Calculated properties

Si–O bond cleavage in Si(OSiH3)F2-OSiH3 (a cluster model of SiO2) by aqueous F⁻ in the presence of NH4⁺ (1 M pre-complexed etchant, +3 explicit H2O, associative route) was studied in ωB97M-V/C-PCM//B3LYP-D4 (remark: this method missed its lab check), where its ΔG(separated reactants → reactant complex) at 25 °C equals 24.7 kJ/mol, its Gibbs free energy at 25 °C of adduct intermediate Int1 referenced to the infinitely separated reactants equals -7.0 kJ/mol, its free energy of the second transition state (formation of the Si–O bond) relative to the isolated reactants at 25 °C equals 21.0 kJ/mol, its Gibbs free energy of the second intermediate (adduct) relative to the separated reactants at 25 °C equals 8.1 kJ/mol, its ΔG(TS3, 3 H transfers) vs. separated reactants at 25 °C equals 52.1 kJ/mol and its Gibbs energy ΔG at 25 °C of the third intermediate (an adduct) referenced to infinitely separated reactants equals 29.7 kJ/mol.